Simulation summary

compound, space group, system, functional, result, observed
cubic SrTiO3, Pm-3m, "neutral vacancy on the O sublattice (V_{O}), cell size N_atoms = 35", AM05, computed widest DOS gap near the Fermi level EF 2.146 eV; computed HOMO-LUMO energy gap ΔEHL 0.000 eV, undoped SrTiO3 (Pm-3m): band gap = 3.2 eV (bulk)
beta-Ge3N4, -, -, HSE06+D3(BJ), computed widest DOS gap near the Fermi level EF 3.402 eV; computed HOMO-LUMO energy gap ΔEHL 3.402 eV, -
tetragonal ordered SrHf0.5Zr0.5O3, I4/m, "H substituting for O (H_{O}) (2-fold site), substitution level 1/18", r2SCAN+D3(BJ), computed widest DOS gap near the Fermi level EF 4.476 eV; computed HOMO-LUMO energy gap ΔEHL 0.000 eV, -
monoclinic SnGe2N4, P21/m, "neutral vacancy on the Sn sublattice (V_{Sn}), cell size N_atoms = 28", HSE06, computed widest DOS gap near the Fermi level EF 1.417 eV; computed HOMO-LUMO energy gap ΔEHL 1.417 eV; total spin magnetic moment of the cell 4 μ_B; maximum spin magnetic moment on a single atom 0.651 μ_B, -